Ge2SiC (P-6m2), at 0.5 GPa / r2SCAN+D3(BJ) / lowest optical phonon at the zone centre (negative if imaginary): -197.9 cm⁻¹
trigonal C3PbSi3Sn (P3m1) / PET-OMAD-S (machine-learned potential) / lowest optical phonon at the zone centre (negative if imaginary): 24.09 cm⁻¹
hexagonal InP (P6_3mc), with the lattice vectors of InAs / MACE-MPA-0 (machine-learned potential) / lowest optical phonon at the zone centre (negative if imaginary): 64.08 cm⁻¹
Al6N5Sb (Cm) / PET-OMat-S (machine-learned potential) / lowest optical phonon at the zone centre (negative if imaginary): 81.07 cm⁻¹